Crystal & Case & Theory & Remark & Result \\
\hline
gaseous Co(allyl)(CO) & name: (allyl)(carbonyl)cobalt & CCSD(T)//ωB97X-D3(BJ) & not checked against measurements; spin-contaminated; not a one-electron transition, so may not be a spectrum's first strong band & anion vertical detachment energy 1.69 eV \\
amorphous SiO2 with 4.1 OH per nm² & reaction Mo(CO)6 → Mo(CO)5* + CO at a full inhibitor layer of (dimethylamino)trimethylsilane (bound by SiMe3(NMe2) + H* → SiC3H9* + C2H7N; 2.8 per nm²), less one molecule per cell,, 1.45 nm² cell, gas at 10 Pa & transition-state theory on ωB97M-V//r2SCAN+rVV10 & not checked against measurements; one patch of a glass that a learned potential made; the slab has a lower form; with estimated vibrations & log10 of the net rate per site in s⁻¹, ignoring competing reactions (150 °C) -8.2; log10 of the net rate per site in s⁻¹, ignoring competing reactions (250 °C) -6.6; log10 of the net rate per site in s⁻¹, ignoring competing reactions (350 °C) -5.5 \\